Cu2ScSi (Cmcm, #63), neutral silicon-on-copper antisite defect (Si_Cu), 32-atom cell, from the pure elements by r2SCAN → formation energy -0.15 eV
ZrHf2S4Se2 (P-3m1, #164), neutral interstitial zirconium (Zr_i), 36-atom cell, from the pure elements by HSE06+D3(BJ) (remark: doubtful: it includes the strain energy of another functional's geometry) → formation energy -1.80 eV
WZr3N6 (Cmc21, #36), neutral nitrogen vacancy (V_N) (site 3 of 4), 40-atom cell, from the pure elements by MACE-MPA-0 (machine-learned potential) → formation energy 1.47 eV
Zn6CdSe7 (R3m, #160), neutral zinc vacancy (V_Zn) (site 5 of 6), 42-atom cell, from the pure elements by LDA (remark: doubtful: it includes the strain energy of another functional's geometry) → formation energy 3.48 eV
TiZrHf2S8 (P3m1, #156), neutral sulfur vacancy (V_S) (site 8 of 8), 36-atom cell, from the pure elements by rVV10 (remark: doubtful) → formation energy 4.02 eV
Ta3Si2 (P4/mbm, #127), neutral silicon vacancy (V_Si), 30-atom cell, Si-rich by AM05 (remark: doubtful: it includes the strain energy of another functional's geometry) → formation energy 2.27 eV
SrPO3F (P21/c, #14), neutral strontium vacancy (V_Sr), 24-atom cell, from the pure elements by r2SCAN → formation energy 11.94 eV
Cs2N3Br (P4/mbm, #127), neutral nitrogen vacancy (V_N) (2-fold site), 24-atom cell, from the pure elements by PBEsol → formation energy 0.82 eV